Computed values

Crystal; System; Theory; Remark; Result
Pca2_1 HfO2(111) ferroelectric capacitor with Ir(111) electrodes under short-circuit boundary conditions; monodomain ferroelectric 6 cation layers thick, fcc Ir strained to be commensurate with it, sharp interfaces, zero of polarization at cubic fluorite; r²SCAN+rVV10; "this method missed its lab check; includes any change in the interface's bonding"; "change in the electron barrier on polarization switching (pointing away from the electrode minus toward it) -0.14 eV; change in the electron barrier on polarization switching (pointing away from the electrode minus toward it, scaled to a thick film) -0.13 eV; effective screening length -0.018 Å"
orthorhombic (Pca2_1) Hf0.5Zr0.5O2(111) ferroelectric capacitor with Ru(0001) electrodes at zero bias; 6 cation planes thick, ordered alloy, hcp Ru strained to fit the film, abrupt single-domain model, polarization counted from cubic fluorite, with 1/2 H added for each outermost cation at its top interface, at the top electrode; TASK on r²SCAN+rVV10 geometries; "the same calculation in r2SCAN+rVV10 missed its lab check; includes any change in the interface's bonding"; change in the electron barrier on polarization switching (pointing away from the electrode minus toward it) -0.01 eV
tetragonal-phase (P4mm) BaTiO3(001) with IrO2-terminated SrIrO3(001) top and bottom contacts shorted together; 17 cation layers, BaO-terminated, cubic perovskite SrIrO3 strained to match the film, abrupt interfaces, single domain; TASK on r²SCAN+rVV10 geometries; "the same calculation in r2SCAN+rVV10 missed its lab check; a band edge is near the Fermi level in r2SCAN+rVV10, so carriers may spill into the film; includes any change in the interface's bonding"; change in the electron barrier on polarization switching (pointing away from the electrode minus toward it) 0.89 eV
ferroelectric orthorhombic (Pca2_1) ZrO2(001) sandwiched between WSi2(110) electrodes under short-circuit conditions; 8 cation planes thick, tetragonal WSi2 strained to fit the film, abrupt single-domain model, polarization counted from cubic fluorite; PBEsol with a finer k-mesh on r²SCAN+rVV10 geometries; "the same calculation in r2SCAN+rVV10 missed its lab check; the electrode is strained by up to 7.2%; includes any change in the interface's bonding"; change in the electron barrier on polarization switching (pointing away from the electrode minus toward it) -0.58 eV
tetragonal (P4mm) PbTiO3(001) sandwiched between short-circuited Pt(001) electrodes; 17 cation planes thick, ending in TiO2, fcc Pt strained to fit the film, abrupt single-domain model, with Zr in place of all the outermost cations at its top interface, at the bottom electrode; PBEsol on r²SCAN+rVV10 geometries; "the same calculation in r2SCAN+rVV10 missed its lab check; a band edge is near the Fermi level in r2SCAN+rVV10, so carriers may spill into the film; includes any change in the interface's bonding"; change in the electron barrier on polarization switching (pointing away from the electrode minus toward it) 0.50 eV
wurtzite Al0.67Sc0.33N(0001) thin-film capacitor with its top and bottom Al(111) electrodes shorted together; 8 cation planes thick, ordered alloy with zigzag chains of the rarer cation, fcc Al strained to fit the film, abrupt single-domain model, with 1/3 O added for each outermost cation at its top interface, at the bottom electrode; LDA on r²SCAN+rVV10 geometries; "the same calculation in r2SCAN+rVV10 missed its lab check; an electrode reconstructed; includes any change in the interface's bonding"; change in the electron barrier on polarization switching (pointing away from the electrode minus toward it) -0.05 eV
ferroelectric orthorhombic (Pca2_1) Hf0.5Zr0.5O2(001) sandwiched between NbN(110) electrodes under short-circuit conditions; cation-ordered monodomain film of 8 cation layers, rocksalt NbN electrodes strained to the film lattice, sharp interfaces, P relative to cubic fluorite; PBEsol with a finer k-mesh on r²SCAN+rVV10 geometries; "the same calculation in r2SCAN+rVV10 missed its lab check; includes any change in the interface's bonding"; change in the electron barrier on polarization switching (pointing away from the electrode minus toward it) 1.24 eV
a shorted capacitor of wurtzite Al0.67Sc0.33N (0001) between W-ended WN(0001) electrodes; 8 cation planes thick, ordered alloy with zigzag chains of the rarer cation, NiAs-type WN strained to fit the film, abrupt single-domain model; TASK on r²SCAN+rVV10 geometries; "the same calculation in r2SCAN+rVV10 missed its lab check; includes any change in the interface's bonding"; change in the electron barrier on polarization switching (pointing away from the electrode minus toward it) -1.04 eV
a shorted capacitor of polar (Pca21) Hf0.5Zr0.5O2 (001) between W(111) electrodes; 8 cation planes thick, ordered alloy, bcc W strained to fit the film, abrupt single-domain model, polarization counted from cubic fluorite; RPBE on r²SCAN+rVV10 geometries; "the same calculation in r2SCAN+rVV10 missed its lab check; the electrode is strained by up to 6.7%; includes any change in the interface's bonding"; change in the electron barrier on polarization switching (pointing away from the electrode minus toward it) -0.60 eV
shorted capacitor of wurtzite Al0.67Sc0.33N (0001) on Ti-ended TiN(111) and under Ru(0001); 8 cation planes thick, ordered alloy with zigzag chains of the rarer cation, rock-salt TiN and hcp Ru strained to fit the film, abrupt single-domain model, at the top electrode; r²SCAN+rVV10; "this method missed its lab check; the bottom electrode is strained by up to 5.6%; includes any change in the interface's bonding"; "change in the electron barrier on polarization switching (pointing away from the electrode minus toward it) -0.01 eV; change in the electron barrier on polarization switching (pointing away from the electrode minus toward it, scaled to a thick film) -0.01 eV; effective screening length 0.000 Å"
short-circuited metal-ferroelectric-metal stack of orthorhombic Pca2_1 ZrO2(001) with NiO2-terminated LaNiO3(001) on both sides; 8 cation planes thick, cubic perovskite LaNiO3 strained to fit the film, abrupt single-domain model, polarization counted from cubic fluorite; RPBE on r²SCAN+rVV10 geometries; "the same calculation in r2SCAN+rVV10 missed its lab check; the electrode is strained by up to 5.7%; an electrode reconstructed; carriers spilled into the film in r2SCAN+rVV10, so barriers and fields reflect a pinned band edge, not the interface; includes any change in the interface's bonding"; change in the electron barrier on polarization switching (pointing away from the electrode minus toward it) 0.27 eV
Pca2_1 Hf0.5Zr0.5O2(001) ferroelectric capacitor with Ni(001) electrodes under short-circuit boundary conditions; 8 cation layers thick, ordered alloy, fcc Ni strained to match the film, abrupt interfaces, single domain, polarization relative to cubic fluorite; r²SCAN+rVV10; "this method missed its lab check; includes any change in the interface's bonding"; "change in the electron barrier on polarization switching (pointing away from the electrode minus toward it) -0.17 eV; change in the electron barrier on polarization switching (pointing away from the electrode minus toward it, scaled to a thick film) -0.15 eV; effective screening length -0.012 Å"
tetragonal-phase (P4mm) BaTiO3(001) with RuO2-terminated SrRuO3(001) top and bottom contacts shorted together; 17 cation layers, BaO-terminated, cubic perovskite SrRuO3 strained to match the film, abrupt interfaces, single domain; LDA on r²SCAN+rVV10 geometries; "the same calculation in r2SCAN+rVV10 missed its lab check; sensitive to spin; a band edge may be pinned at the Fermi level; includes any change in the interface's bonding"; change in the electron barrier on polarization switching (pointing away from the electrode minus toward it) 0.68 eV
VN(001)/P4mm-PbTiO3(001)/VN(001) capacitor under short-circuit boundary conditions; 17 cation planes thick, ending in PbO, rock-salt VN strained to fit the film, abrupt single-domain model; RPBE on r²SCAN+rVV10 geometries; "the same calculation in r2SCAN+rVV10 missed its lab check; the electrode is strained by up to 5.3%; carriers spilled into the film in r2SCAN+rVV10, so barriers and fields reflect a pinned band edge, not the interface; includes any change in the interface's bonding"; change in the electron barrier on polarization switching (pointing away from the electrode minus toward it) -0.06 eV
wurtzite AlN(0001) thin-film capacitor with its top and bottom W(110) electrodes shorted together; monodomain ferroelectric 10 cation layers thick, bcc W strained to be commensurate with it, sharp interfaces; RPBE on r²SCAN+rVV10 geometries; "the same calculation in r2SCAN+rVV10 missed its lab check; includes any change in the interface's bonding"; change in the electron barrier on polarization switching (pointing away from the electrode minus toward it) -0.86 eV
tetragonal (P4mm) BaTiO3(001) sandwiched between short-circuited Pt(001) electrodes; 17 cation planes thick, ending in BaO, at -3% biaxial strain, fcc Pt strained to fit the film, single domain; PBEsol on r²SCAN+rVV10 geometries; "the same calculation in r2SCAN+rVV10 missed its lab check; an interface reacted; includes any change in the interface's bonding"; change in the electron barrier on polarization switching (pointing away from the electrode minus toward it) -0.29 eV